First-principles data

DFT (LDA) run on MgO₂Zn (11-20) surface (P-6m2, hexagonal), 3.5 Å film finished: EA = 3.66 eV
DFT-PBE run on AsPSi₂, neutral As on the P site (site 1 of 3) in a sheet, 36-atom cell, from the pure elements finished: E_form = 0.16 eV
optB88-vdW run on As₂CdSn (R-3m, rhombohedral), In at the Sn position, 1 in 7 finished: electronic density of states near the Fermi level (within about 0.4 eV) = 0.516 states/eV per atom
DFT-PBE run on AlGa₂Sb₃ (11-20) surface (P3m1, trigonal), 4.4 Å film finished: EA = 3.83 eV
DFT-PBEsol run on Ga₂InO₆Sc (R3, rhombohedral) finished: K0 = 195 GPa
SevenNet-0+D3(BJ) (machine-learned potential) run on I₄SSb₄Se₃ (Pm, monoclinic) finished: formation energy per atom = -0.51 eV/atom
HSE06@PBE run on AlAsBBi (11-20) surface (R3m, rhombohedral), 7.9 Å film finished: VBM depth below vacuum = 4.87 eV
DFT-PBE run on NRuW (P4/nmm, tetragonal), C at the N position, 12.5% C finished: electronic density of states near the Fermi level (within about 0.4 eV) = 0.642 states/eV per atom
DFT-r2SCAN run on BaPtSb (P-6m2, hexagonal) finished: electronic density of states near the Fermi level (within about 0.2 eV) = 0.588 states/eV per atom, ⟨vF⟩ = 5.196 10⁵ m/s
DFT-PBEsol run on Pd4GeSi (C2/m), (100) surface, 6.6 Å film finished: theoretical Eg = 0.00 eV
DFT-PBE run on AsB, Ge at the As position in a sheet, 1 in 16 (remark: doubtful) finished: net magnetic moment of the simulation cell (spin only) = 0.498 μB, maximum site-projected spin moment = 0.157 μB
DFT-PBEsol run on AuIn₄ (I4/mmm, tetragonal), neutral vacancy on the Au sublattice, 25-atom cell finished: electronic density of states near the Fermi level (within about 0.4 eV) = 0.409 states/eV per atom
PET-MAD-S 1.6 (machine-learned potential) run on rock-salt CHf (110) surface (Fm-3m, cubic), 4.8 Å film finished: surface energy σ = 3.91 J m⁻²; vs expt.: CHf (phase not stated): mean surface energy 1.825 J/m² (1773 K, multiphase equilibrium)
DFT-PBEsol run on As₂Cd₂Eu (P-3m1, trigonal) finished: maximum site-projected spin moment = 6.766 μB
DFT-PBEsol run on AuCd (R-3m, rhombohedral) finished: cell parameter a = 3.013 Å, c-axis lattice parameter = 13.96 Å
PBE0@PBE run on GeO₄Sn (100) surface (Cmmm, orthorhombic), 13.1 Å film finished: theoretical Eg = 2.83 eV
DFT-r2SCAN run on Al₆AsP₂Sb₃ (P31m, trigonal) finished: average electron effective mass = 0.17 m_0
DFT-PBEsol run on CHfN₂Nb₂ (001) surface (Immm, orthorhombic), 14.1 Å film finished: workfunction = 3.36 eV
DFT (LDA) run on CoRh (11-20) surface (P-6m2, hexagonal), 5.2 Å film finished: electronic density of states near the Fermi level (within about 0.2 eV) = 1.687 states/eV per atom, electron spin polarization in an energy window around EF = -26.51 %, maximum site-projected spin moment = 1.962 μB
DFT-r2SCAN run on BInP₂ (11-20) surface (R3m, rhombohedral), 3.6 Å film finished: surface energy σ = 0.18 J m⁻²
DFT-PBEsol run on AgAlCd₂Te₄ (Pmm2, orthorhombic), neutral vacancy on the Te sublattice (next to 2 Al and 2 Cd), 32-atom cell, from the pure elements finished: E_form = 3.17 eV
DFT-PBE run on LaAlO3 (I4/mcm), neutral La vacancy, 40-atom cell (remark: doubtful: the moment doesn't fit the electron count, so bands are partly filled on this k-mesh) finished: theoretical widest gap in the density of states around EF = 3.880 eV, theoretical occupied-unoccupied gap = 0.000 eV; vs expt.: undoped LaAlO3 (amorphous): band gap 5.6 eV
PET-OMat-S (machine-learned potential) run on MoNTi (P3m1, trigonal) finished: formation energy per atom = -0.90 eV/atom
PBE+D3(BJ) run on O₄Sn₃Zn (Pmm2, orthorhombic), free-standing 2D crystal, 1 layer finished: formation energy per atom = -1.17 eV/atom